Simulation summary

ordered In₀.₅Ga₀.₅N(11-20) (space group No. 156), 5.0 Å thin film | HSE06@PBE | electron affinity χ: 4.4 eV